Calculations on the band of the bend of OH bonded to Si (mixed with the Si-O stretch of OH bonded to Si; motion of the slab's own bonds; one mode per cell) at the reacting site before the step O-SiMe3* + SiH2Cl2 → O-SiH2Cl* + SiMe3Cl (earlier: SiMe3(NMe2) binds at O-H and loses NMe2 as HNMe2) on (101)-oriented alpha-cristobalite SiO₂ with 4.9 Q3 Si-OH surface sites per nm² (computational cell 1.6 nm² in area) with r²SCAN+rVV10 yield a fraction of the band's vibrational character from the assigned motion of 63 %.